Calculated properties

Within optB86b-vdW on r²SCAN geometries, migration of the Cr interstitial in ZrB2 (P6/mmm) (remark: not checked against measurements; may not be converged with the cell's size) is found to have a solution energy at the highest saddle point, relative to bulk Cr of 10.33 eV. Migration of the Fe interstitial in TaN (P-62m) was studied in RPBE on r²SCAN geometries (remark: not checked against measurements; may not be converged with the cell's size; a lower path may be missing), where its solution energy at the highest saddle point, relative to bulk Fe equals 7.44 eV. Within optB86b-vdW on r²SCAN geometries, Ta migration by the interstitial mechanism in TiB2 (P6/mmm) (remark: not checked against measurements; may not be converged with the cell's size) is found to have a solution energy at the highest saddle point, relative to bulk Ta of 14.81 eV. Within optB86b-vdW on r²SCAN geometries, migration of the Cr interstitial in Ta (P4_2/mnm) (remark: not checked against measurements) is found to have a solution energy at the highest saddle point, relative to bulk Cr of 3.58 eV. Migration of the Cr interstitial in Nb (Im-3m) was studied in PBEsol on r²SCAN geometries (remark: not checked against measurements), where its solution energy at the highest saddle point, relative to bulk Cr equals 3.29 eV.